First-principles data

Crystal; Space group; Case; Method; Result; measured
titanium cobalt silicide TiCoSi; No. 11; (010) face, slab thickness = 7.3 Å; vdW-DF2; work function Φ 4.36 eV; -
Hf3N4; C2/m; -; hybrid DFT (HSE06); "calculated largest gap near E_F 1.892 eV; calculated E_gap (HOMO-LUMO) 1.892 eV"; Hf3N4 (cubic (c-Hf3N4), I-43d): band gap = 1.8 eV